DFT results

With DFT (PBEsol), we obtain for Y4IrSi7 in No. 187 (middle pair) (remark: doubtful) a near-Fermi-level density of states (DOS, window half-width ≈ 0.4 eV) of 0.349 states/eV per atom.

With HSE06 hybrid DFT, we obtain for PtAl8 in I4/mmm a near-Fermi-level density of states (DOS, window half-width ≈ 0.4 eV) of 0.324 states/eV per atom.

Calculations on the neutral Ge_Pb defect in Sr2PbGe2 in No. 65 (30-atom cell) with DFT (PBEsol) yield a near-Fermi-level density of states (DOS, window half-width ≈ 0.4 eV) of 0.408 states/eV per atom.

Calculations on Zr6NO in No. 155 with vdW-DF3-opt2 yield a near-Fermi-level density of states (DOS, window half-width ≈ 0.4 eV) of 0.760 states/eV per atom.